Calculated properties

At the LAK on r2SCAN geometries level, an O atom (bonded to 1 In, 1 Ga and 1 Zn; 3.79 Å from the defect) at interstitial H (charge +1; as a hydroxyl; nearest metals Zn at 2.5 Å, In at 2.8 Å, In at 2.8 Å, Ga at 3.0 Å and In at 3.1 Å) in a-InGaZnO4 (cooling rate 270 K/ps) (remark: such values missed their lab check; a learned potential made the glass) shows a ¹⁷O quadrupole coupling C_Q (eQV_zz/h) of 4.15 MHz.